Simulation summary

- W2Hf2C3 [C2/m]: r²SCAN W-site bond length averaged over the 4 nearest neighbours 2.128 Å